DFT results

r²SCAN+rVV10 predicts that the InTaO₄(010)–Mo(110) interface has an interfacial separation of 1.89 Å.